Computed values

When dissociative electron attachment to gas-phase TaH2 yielding TaH⁻ + H is calculated with r2SCAN-D4//ωB97X-D3(BJ) (remark: not checked against measurements; a ground state's spin is unsure), the 0 K thermochemical limit for the reaction is 2.14 eV.